[a dielectric-dependent hybrid+SOC] SrSnO3–SrHfO3 heterointerface, (001) orientation, at the in-plane lattice constant of LaInO3 (remark: this method failed a lab check: barrier for electrons): conduction band offset of the second layer with respect to the first layer = 2.532 eV
[a dielectric-dependent hybrid+SOC] KTaO3/BaTiO3 on SrTiO3(001) (remark: this method failed a lab check: barrier for electrons): conduction band offset of the second layer with respect to the first layer = -0.109 eV
[HSE06+SOC] Ga0.625In0.375As–Ga0.0625In0.9375P heterointerface, (001) orientation, at the in-plane lattice constant of InP: conduction band offset of the second layer with respect to the first layer = 0.300 eV, valence band offset of the first layer with respect to the second layer = 0.463 eV, theoretical band gap of the first layer = 0.602 eV, theoretical band gap of the second layer = 1.365 eV
[HSE06+SOC] In0.4375Ga0.5625As0.6875Sb0.3125/Al0.4375Ga0.5625As0.0625Sb0.9375 on InAs(001): conduction band offset of the second layer with respect to the first layer = 0.972 eV, valence band offset of the first layer with respect to the second layer = -0.040 eV, theoretical band gap of the first layer = 0.200 eV, theoretical band gap of the second layer = 1.132 eV